First-principles data

At the r²SCAN+D4 level, a neutral vacancy on the Hg sublattice (VHg) in CsHgNaTe2 (No. 12) (periodic cell with 30 atoms) (remark: doubtful: the cell, or its vacuum, may be too small for this result) shows a theoretical widest band gap in the vicinity of the Fermi level of 1.089 eV and a theoretical energy of the lowest unoccupied state relative to the highest occupied state of 1.089 eV. At the hybrid DFT (HSE06) level, La at the Mg position (LaMg) (site 2 of 2) in CdMg3O6Zn2 (No. 115) (substitution level 1/12) shows a theoretical widest band gap in the vicinity of the Fermi level of 2.291 eV and a theoretical energy of the lowest unoccupied state relative to the highest occupied state of 0.000 eV. According to hybrid DFT (HSE06), ordered Sn0.375Ge0.625Se0.375Te0.625 (No. 6) has a theoretical widest band gap in the vicinity of the Fermi level of 0.377 eV and a theoretical energy of the lowest unoccupied state relative to the highest occupied state of 0.377 eV. At the hybrid DFT (HSE06) level, Al2Se4Zn (No. 141) shows a theoretical widest band gap in the vicinity of the Fermi level of 2.494 eV and a theoretical energy of the lowest unoccupied state relative to the highest occupied state of 2.494 eV. In the lab, Al2Se4Zn (I-4) shows a band gap of 3.5 eV (single crystal, 298 K). According to DFT (r2SCAN), Se at the S position (SeS) (site 2 of 2) in Bi3S6Sc (No. 148) (substitution level 1/24) has a theoretical widest band gap in the vicinity of the Fermi level of 2.025 eV and a theoretical energy of the lowest unoccupied state relative to the highest occupied state of 2.025 eV. According to r²SCAN+rVV10, a neutral Co-on-Ac antisite (CoAc) in Ac2CoO6Sn (No. 12) (periodic cell with 30 atoms) (remark: not the ground state) has a theoretical widest band gap in the vicinity of the Fermi level of 1.079 eV and a theoretical energy of the lowest unoccupied state relative to the highest occupied state of 0.000 eV. According to hybrid DFT (HSE06), Al6Ge5 (R-3c) has a theoretical widest band gap in the vicinity of the Fermi level of 0.846 eV and a theoretical energy of the lowest unoccupied state relative to the highest occupied state of 0.846 eV. At the MN12-SX level, CrAsSe (Pca21) shows a theoretical widest band gap in the vicinity of the Fermi level of 1.527 eV, a theoretical energy of the lowest unoccupied state relative to the highest occupied state of 1.527 eV and a largest single-site spin moment (m_max) of 3.327 μ_B.